At the r²SCAN on r²SCAN+rVV10 geometries level, a t-ZrO2 (101) slab in vacuum (P42/nmc, 6 cation layers) (indexed on a 3.6 × 3.6 × 5.2 Å cell, 2 H2O adsorbed on each face, 2 La substituting for Zr and 1 O vacancy per 45 Å² cell, dopants in the central layers) (remark: not checked against measurements; sensitive to the arrangement of H) shows a magnitude of the change in the vacuum-level step ΔE_vac due to doping of 0.19 eV.